Calculated properties

Pd6Pt2Cu (C2/m)
functional: r²SCAN
average QTAIM charge of Pd: 0.00 e
average QTAIM charge of Pt: -0.14 e
average QTAIM charge of Cu: 0.30 e

Co(H2PO4)2·2H2O (P21/c)
functional: r²SCAN+U+rVV10
C46: -0.6 GPa

CsAc(SO4)2 (P21/m)
functional: r²SCAN
convex hull distance ΔE_hull: 0.0 meV per atom
cohesive energy: 5.05 eV/atom
density ρ: 4.62 g cm⁻³
formation enthalpy with spin-orbit coupling: -2.310 eV/atom

C6H8BaN6O8 (P-1)
functional: r²SCAN+rVV10
2p orbital population per N atom (occupied states): 4.0
occupied N 2p band centre relative to the VBM: -4.76 eV
1s orbital population per H atom (occupied states): 0.4
occupied H 1s band centre relative to the VBM: -7.17 eV